β-Si3N4(0001) with 6.0 NH2/nm² and 6.0 NH/nm², those unreacted N-H bonds that were held in place (21 per cell) around the step N-H* + SiPh(OMe)3 → N-SiPh(OMe)2* + MeOH, in-plane cell area of 1.5 nm² by finite-field PBEsol (remark: not checked against measurements; each bond is taken as a local mode) -> summed IR stretch intensity (before the step, E ⊥ surface) 231 km/mol
hydroxylated α-Al2O3(0001), with 15.3 bridging OH per nm², those unreacted O-H bonds that were held in place (15 per cell) around the step O-H* + MoCl5 → O-MoCl4* + HCl, 1.4 nm² cell by finite-field PBEsol (remark: not checked against measurements; the product may have lower forms; each bond is taken as a local mode) -> combined infrared band strength of their stretches following the step, for polarisation normal to the surface 124 km/mol